First-principles data

Crystal; Symmetry; Case; Theory; Remark; E_vac − E_CBM [eV]
SnGe2(100) surface; I-4m2, No. 119; 6.3 Å film with H-terminated surfaces; HSE12+SOC; doubtful: this k-mesh is coarse for a metal; 3.33
Hg3S2Te(010) surface; Cc, No. 9; film 19.4 angstroms in thickness; MS-PBEl; -; 4.96